Simulation summary

Q: What does r2SCAN + T-matrix and Boltzmann transport give for Ni on Al's site in wurtzite AlN (P63mc) (charge -2, 1 unpaired electron, no free-carrier scattering, 1e20 defects/cm³, averaged over directions) (remark: this method missed its lab check on dopants that give free carriers; the defect's scattering is probably a little low; leaves out scattering by the defect's spin or reorientation)?
A: The lattice thermal conductivity at 200 K is 189 W/(m K), the lattice thermal conductivity at 400 K is 104 W/(m K) and the lattice thermal conductivity at 600 K is 75.3 W/(m K).